DFT results

GeMnO4 (No. 109) was studied in r2SCAN+U, where its density equals 5.70 g/cm³ and its energy above competing phases equals 1 meV/atom.
Within r2SCAN, Na4MoSe5 (sodium molybdenum selenide) (No. 2) is found to have a calculated band gap of 0.8 eV.
Within r2SCAN, ScAgC (scandium silver carbide) (No. 40) is found to have a formation energy of -0.4 eV/atom.
Within r2SCAN, Y3Rh2Sb3 (R-3m) is found to have a volume of 24 Å³/atom.